Computed values

Sr3HfTiO7 (space group I4mm), +2.25% biaxial strain in the (110) plane / PBE0 / theoretical band gap: 3.97 eV
C10H8I2N2Pt (space group C2/c), at 4 GPa / r2SCAN+D3(BJ) / theoretical band gap: 1.51 eV
MgRu₂CoC (space group P4/mmm) / LDA+SOC / theoretical band gap: 0.00 eV
C₄H₁₀N₂O₄ (space group Pccn), -2% biaxial strain in the (010) plane / r2SCAN+D3(BJ) / theoretical band gap: 5.66 eV